Simulation summary

Crystal	Symmetry	Method	Remark	Highest polar longitudinal frequency [cm-1]
Cs3ReO5	Cmcm	r²SCAN	-	877
barium zinc molybdenum nitride Ba2ZnMoN4	#59	r²SCAN	-	924
strontium tungsten oxide Sr3WO6	#12	r²SCAN	-	723
FeVSbO6	#102	r2SCAN+U and HSE06	-	802
indium fluoride In2F3	#12	r²SCAN	-	419
strontium scandium telluride SrSc2Te4	#62	r2SCAN and r2SCAN+rVV10	-	258
MgSbAsO6	#163	r²SCAN	-	755
sodium copper fluoride NaCuF3	#14	r2SCAN and HSE06	-	585
AgSb2F11	#140	r²SCAN	has imaginary modes	709
TaO(PO4)	#9	r²SCAN	-	1241
platinum tin sulfide Pt2SnS6	#12	r2SCAN and r2SCAN+rVV10	-	356
KGd(CO3)2	#15	r2SCAN and HSE06	-	1650
intermetallic LiSrBi	#62	r2SCAN and r2SCAN+rVV10	-	331
Sm3(BO3)S3	#2	r²SCAN	-	1339
CaMg3SiN4	#88	r²SCAN	-	905
AgMoO3F	#11	r²SCAN	-	1012
intermetallic TiIrZnAl	#216	r²SCAN	-	303
In2GeTe4	#82	r2SCAN and r2SCAN+rVV10	-	177
bismuth tin selenide Bi6SnSe10	#166	r2SCAN and r2SCAN+rVV10	-	181
InAl3(BO3)4	#155	r²SCAN	-	1453
Mg2VO3(PO4)	#8	r²SCAN	-	1160
Ba2FeUO6	Fm-3m	r2SCAN+U and HSE06	-	669
FeOCl-type TiNBr	-	r2SCAN and r2SCAN+rVV10	-	735
magnesium indium gallium selenide MgInGaSe4	#82	r2SCAN and r2SCAN+rVV10	-	312
Sr2Cu3O4Cl2	#139	PBEsol+U	-	646
V3OF5	#12	PBEsol+U	-	564
full-Heusler Ba2AuSb	-	r2SCAN and r2SCAN+rVV10	-	130
SnICl	Pnma	r2SCAN and r2SCAN+rVV10	-	248
barium zinc fluoride BaZn2F6	#162	r²SCAN	-	453
SrZn(SeO3)2	#14	r²SCAN	-	877
β-CaP2O6	-	r²SCAN	-	1315
stannite-type Cu2HgGeS4	-	r²SCAN	-	381